Sc at the Σ13 (510)[001] symmetric tilt grain boundary in bcc Mo, Γ = 1/0.76 atoms/nm² by r2SCAN meta-GGA (remark: not checked against measurements) -> free-surface segregation energy from a substitutional site in bulk Mo (negative if bound) (solute at its most stable site on either fracture surface) -1.80 eV